{"formula": "amorphous SiO2 with 4.1 OH per nm²", "case": "reaction O-H* + Ru(acac)2(CO)2 → O-Ru(acac)(CO)2* + Hacac (Ru(acac)2(CO)2 = bis(acetylacetonato)dicarbonylruthenium) at a full inhibitor layer of bis(dimethylamino)dimethylsilane (bound by SiMe2(NMe2)2 + H* → SiC4H12N* + C2H7N; 2.1 per nm²), less one molecule per cell,, 1.45 nm² cell, gas at 10 Pa", "xc": "transition-state theory on r²SCAN+rVV10", "remark": "not checked against measurements; one patch of a glass that a learned potential made; the reference layer relaxed to a lower form; the slab has a lower form; with estimated vibrations", "Arrhenius activation energy for reaction from the adsorbed state (250 °C) [eV]": 1.78, "log10 of the frequency factor for reaction of the adsorbed molecule in s⁻¹ at 250 °C": 11.7, "log10(k/s⁻¹) from the adsorbed state at 250 °C": -5.5, "log10 of the back-reaction rate constant in s⁻¹ at 250 °C": 6.9, "−k_B d ln k_des/d(1/T) of the gaseous product at 250 °C [eV]": 0.81, "log10 of the pre-exponential factor for product desorption in s⁻¹ at 250 °C": 18.9}
{"formula": "amorphous Si3N4 with 4.3×10¹⁴ cm⁻² NH2 and 4.3×10¹⁴ cm⁻² NH", "case": "reaction N-H* + BCl3 → N-BCl2* + HCl, at a gas pressure of 10 Pa, in a 1.16 nm² simulation cell", "xc": "transition-state theory on rev-vdW-DF2//r²SCAN+rVV10", "remark": "this method missed its lab check on sticking probabilities; includes a surface proton's move; its edge-sharing tetrahedra may be unusually reactive; one patch of a glass that a learned potential made; the slab has a lower form", "Arrhenius activation energy for reaction from the adsorbed state (250 °C) [eV]": 0.44, "log10(k/s⁻¹) from the adsorbed state at 250 °C": 7.8}